Computed values

gas-phase dissociative electron attachment e⁻ + SbMe2(NEt2) → SbMe2 + NEt2⁻; r2SCAN-D4//ωB97X-D3(BJ) (remark: not checked against measurements); thermochemical reaction threshold ΔE(0 K): 1.32 eV
second transition state in the aqueous oxidation of the Si-H bond of SiF3-H by H2O2 with HCl, 3 further explicit waters, etchant at 1 mol/L, its parts already together, multistep oxidation; at this point: Si-O forms, H-O forms, Si-H breaks, O-O breaks and H transfer; ωB97M-V/SMD//B3LYP-D4; Wiberg bond order between the central Si and the leaving H: 0.56; central Si atomic charge (IAO): 1.88 e; IAO charge on the leaving H: -0.18 e; forming-bond Si–O Wiberg index: 0.04
AsIn (F4̄3m), in compression along [110], other stresses relaxed; r2SCAN meta-GGA (remark: past the first instability in r2SCAN); transverse strain ε_⊥ orthogonal to [001] and the load under an applied compressive strain of 14%: 0.9 %; transverse strain ε_⊥ orthogonal to [001] and the load under an applied compressive strain of 16%: 1.1 %; transverse strain ε_⊥ orthogonal to [001] and the load under an applied compressive strain of 18%: 1.9 %; transverse strain ε_⊥ orthogonal to [001] and the load under an applied compressive strain of 19%: 2.8 %; transverse strain ε_⊥ orthogonal to [001] and the load under an applied compressive strain of 20%: 5.2 %
Be+Zr co-substituted rocksalt AlN (cation-site fractions: 25% Be, 25% Zr), stress-free, one quasi-random Al24Be12Zr12N48 cell; DFT-LDA (remark: not checked against measurements); unit-cell parameter a: 4.197 Å